At the PET-OMAD-S+D3(BJ) (machine-learned potential) level, Ag3AuI4 (No. 156) (-1.5% equibiaxial strain in (0001)) shows an atomic volume of 27.6 Å3/atom.

According to PET-OMat-S (machine-learned potential), h-ScN (P63/mmc) has a frequency of the lowest Γ-point optical mode (negative values denote imaginary frequencies) of 272.6 cm^-1.